Simulation summary

Compound  Symmetry  Method  Mean distance d_avg of the 7 nearest atoms from the Al site [Å]
ScAlSe2O6F2  Pm  DFT (r2SCAN)  2.048
AlYO3  P2_1/m  DFT (r2SCAN)  2.177